First-principles data

amorphous-phase InGaZnO4, Ga atom (bonded to 4 O; 2.92 Å from the defect) at interstitial H (charge +1; as a hydroxyl; nearest metals Ga at 2.3 Å, Ga at 2.4 Å, Zn at 2.6 Å, Zn at 2.6 Å and Ga at 2.9 Å) | LAK on r²SCAN geometries (remark: such values missed their lab check; a learned potential made the glass) | ⁷¹Ga quadrupole coupling C_Q (eQV_zz/h) 15.1 MHz